Calculated properties

## HfSiO4 in I41/amd, Bi on Si's site, in the growth that favours it most, with chemical potentials relative to the elements of -1.72 eV for Bi and -7.1 eV for Si
r2SCAN with HSE06 band edges results
remark: not converged with the cell's size; an unsure finite-size correction; not checked against measurements
E_f(q = -4, EF = E_VBM): 26.96 eV

## Aurivillius-phase SrBi2Ta2O9 in Cmc21, Mo on Ta's site, in the growth that favours it most, with chemical potentials relative to the elements of -2.77 eV for Mo and -5.82 eV for Ta
r2SCAN with HSE06 band edges results
remark: not checked against measurements
E_f(q = +1, EF = E_VBM): -1.94 eV
E_f(q = 0, EF = E_VBM): 0.72 eV
E_f(q = -1, EF = E_VBM): 4.23 eV
E_form (EF at midgap): -0.06 eV

## HfZrO4 in P-1, W on Zr's site, an ordered alloy, in the growth that favours it most, with chemical potentials relative to the elements of 0 eV for W and -4.94 eV for Zr
r2SCAN with HSE06 band edges results
remark: not checked against measurements
E_f(q = -3, EF = E_VBM): 15.98 eV

## galena (PbS) in Fm-3m, Bi on S's site, in the growth that favours it most, with chemical potentials relative to the elements of 0 eV for Bi and -1.34 eV for S
r2SCAN+rVV10 with HSE06 band edges results
remark: not checked against measurements
E_f(q = +3, EF = E_VBM): 1.62 eV
E_f(q = -1, EF = E_VBM): 1.49 eV
E_form (EF at midgap): 1.09 eV